DFT results

With PBEsol on r2SCAN geometries, we obtain for a vacancy of Ta in amorphous Ta36Si14N50 (mean over sites) (remark: not checked against measurements; a learned potential made the glass; only 1 site gave a value; sites were chosen for an easy hop of the host's atom) a barrier for a neighbouring Ta atom to hop in of 0.99 eV.
Calculations on a vacancy of Ta in amorphous Ta50N32O18 (mean over sites) with PBEsol on r2SCAN geometries (remark: not checked against measurements; a learned potential made the glass; sites were chosen for an easy hop of the host's atom) yield a barrier for a neighbouring Ta atom to hop in of 1.48 eV.
With PBEsol on r2SCAN geometries, we obtain for amorphous TaB2 with one tantalum atom removed (avg. over sites) (remark: not checked against measurements; a learned potential made the glass; sites were chosen for an easy hop of the host's atom) a barrier for a neighbouring Ta atom to hop in of 1.97 eV.
Calculations on amorphous TaN with one tantalum atom removed (avg. over sites) with RPBE on r2SCAN geometries (remark: not checked against measurements; a learned potential made the glass; sites were chosen for an easy hop of the host's atom) yield a barrier for a neighbouring Ta atom to hop in of 1.51 eV.
With r²SCAN, we obtain for amorphous Ru37Ta37N26 with one tantalum atom removed (avg. over sites) (remark: not checked against measurements; a learned potential made the glass; only 2 sites gave a value; sites were chosen for an easy hop of the host's atom) a barrier for a neighbouring Ta atom to hop in of 1.51 eV.
Calculations on amorphous Ta50C25N25 with one tantalum atom removed (avg. over sites) with RPBE on r2SCAN geometries (remark: not checked against measurements; a learned potential made the glass; sites were chosen for an easy hop of the host's atom) yield a barrier for a neighbouring Ta atom to hop in of 1.25 eV.